SevenNet-0 (machine-learned potential) run on RhCuAl4 in I422, neutral Al-on-Cu antisite, 24-atom cell, from the pure elements finished: formation energy = 0.39 eV
r2SCAN+D4 run on BiSbSeTe2 in P-1, neutral Se vacancy, 30-atom cell, from the pure elements (remark: doubtful: it includes the strain energy of another functional's geometry) finished: formation energy = 2.00 eV
SevenNet-0+D3(BJ) (machine-learned potential) run on GeSi3O8 in Cmmm, neutral O vacancy (site 3 of 3), 24-atom cell, from the pure elements finished: formation energy = 7.14 eV
PET-OMat-S (machine-learned potential) run on BaSr2Hf3O9 in P4/mmm, neutral Hf vacancy (site 1 of 2), 30-atom cell, from the pure elements finished: formation energy = 16.51 eV
MACE-MPA-0+D3(BJ) (machine-learned potential) run on spinel LiZnNbO4, neutral O self-interstitial (O_i), 28-atom cell, from the pure elements finished: formation energy = 1.18 eV
r²SCAN run on monoclinic Hf2Ta3C5 in C2/m, neutral Ta-on-Hf antisite (Ta_Hf), 30-atom cell, from the pure elements (remark: doubtful: it includes the strain energy of another functional's geometry) finished: formation energy = 0.90 eV
SevenNet-0 (machine-learned potential) run on rhombohedral Ga3AlO6 in R3, neutral O vacancy (V_O) (site 1 of 2), 40-atom cell, from the pure elements finished: formation energy = 5.13 eV
LDA run on rhombohedral ZrSn3S8 in R-3m, neutral Zr self-interstitial (Zr_i), 24-atom cell, from the pure elements (remark: doubtful: it includes the strain energy of another functional's geometry) finished: formation energy = -5.00 eV
PBEsol run on rock-salt ZrC, neutral Zr self-interstitial (Zr_i), 54-atom cell, Zr-rich finished: formation energy = 9.53 eV
r²SCAN run on trigonal In5AlAs6 in P3m1, neutral Al self-interstitial (Al_i), 36-atom cell, from the pure elements finished: formation energy = 2.88 eV
r²SCAN run on orthorhombic TaNbCN in Pmm2, neutral C vacancy (V_C) (next to 2 Nb and 4 Ta), 32-atom cell, from the pure elements finished: formation energy = 1.80 eV
r²SCAN run on orthorhombic SrSnS3 in Pnma, neutral S vacancy (V_S) (next to 2 Sn), 40-atom cell, from the pure elements finished: formation energy = 1.88 eV